DFT results

BaCeN2 (space group P4/nmm)
functional: PET-OMat, on slabs that it relaxed and DFT didn't
average surface energy of the equilibrium crystal shape from slabs relaxed only with a machine-learning potential: 0.54 J/m^2
surface area contribution of the main facet family to the equilibrium morphology (slabs optimised with an ML potential alone): 61 %
Wulff shape flatness (slabs relaxed with an MLIP only): 1
Wulff shape elongation (slabs relaxed with an MLIP only): 1.08
Wulff shape sphericity from slabs relaxed only with a machine-learned potential: 0.92

IrB2 (space group C2/m), (11-1) surface plane
functional: r²SCAN+rVV10
vacuum work function: 5.0 eV

Y2RuPd (space group Fm-3m), (211) surface plane
functional: DFT (r2SCAN)
vacuum work function: 3.1 eV

Li2PdAu (space group Fm-3m)
functional: DFT (r2SCAN)
magnetic moment per atom: 0.0 μB/atom